Simulation summary

Calculations on Mg4CBr4 (space group I4/mmm) with PBE+D3 yield a hole conductivity effective mass (directional harmonic mean) of 0.404 m_0. With AM05, we obtain for tetragonal aluminium tantalate (AlTaO4) (space group P-4m2) (pressure: 16 GPa) (remark: doubtful) a hole conductivity effective mass (directional harmonic mean) of 1.101 m_0. Calculations on tetragonal GaAl2P3 (space group I-4m2) with rSCAN yield a hole conductivity effective mass (directional harmonic mean) of 0.315 m_0. With r2SCAN+D3(BJ), we obtain for Sn2Pt2S7Se (space group Cm) (-3% uniaxial strain along [100]) a hole conductivity effective mass (directional harmonic mean) of 0.843 m_0, a total energy per atom referenced to zero strain of 1.365 meV per atom and a σ_uniaxial (tensile > 0) of -0.590 GPa. Calculations on YGaAl4N6 (space group Cm) (+4.5% biaxial strain in the (100) plane) with DFT-PBEsol yield a hole conductivity effective mass (directional harmonic mean) of 1.290 m_0, a total energy per atom referenced to zero strain of 35.86 meV per atom and an average in-plane stress (tensile positive) of 9.611 GPa. Calculations on LaLuAl2O6 (space group R32) (+2.4% biaxial strain in the (0001) plane, other dimensions held) with DFT-r2SCAN yield a hole conductivity effective mass (directional harmonic mean) of 0.953 m_0 and an average in-plane stress (tensile positive) of 11.81 GPa. With DFT-PBEsol, we obtain for orthorhombic NaLi3H4 (space group Pmmm) a hole conductivity effective mass (directional harmonic mean) of 0.614 m_0, a shear modulus (VRH average) of 34.93 GPa, a Young's modulus (Voigt–Reuss–Hill average) of 77.83 GPa, a ν (Hill average) of 0.114 and a polycrystalline longitudinal sound velocity of 8.763 km s⁻¹. With DFT-r2SCAN, we obtain for tetragonal SrPbTi2O6 (space group P4/mmm) ((001)-plane biaxial strain: -3%) (remark: doubtful) a hole conductivity effective mass (directional harmonic mean) of 0.717 m_0.